DFT results

- TlPbFCl2 (P21/m): hybrid DFT (HSE06) theoretical band gap E_g 4.09 eV
- ordered AlP0.8Sb0.2 (I-4), biaxial ε_∥ = -4.5%, (001) plane: B1WC theoretical band gap E_g 1.72 eV
- Co2FeSi (Fm-3m), -1.2% uniaxial strain along [001]: HSEsol theoretical band gap E_g 0.00 eV
- BaAl2S4 (barium aluminum sulfide) (Ama2): TASK theoretical band gap E_g 4.97 eV; vs measured: BaAl2S4 (cubic, Pa-3): band gap = 4.1 eV